DFT results

compound & system & functional & remark & bond length Si-O [Å] & bond length Si-Si [Å] & bond length Si-C (to the adsorbate) [Å] \\
\hline
silicon (100) surface (2×1) whose dimers each carry one hydrogen atom and one OH group, with all the groups on the same side of the row & surface Si atom (bonded to O and 2 Si, and to C of the adsorbate; 1.4 Å below the adsorbate-free surface's top heavy atom) beside reacted C2H2 (inserted into a surface Si-Si bond), surface concentration Γ = 0.85 nm⁻² & r²SCAN+rVV10 & the surface is metastable, as it has a lower form; other products may be lower & 1.67 & 2.36 & 1.87 \\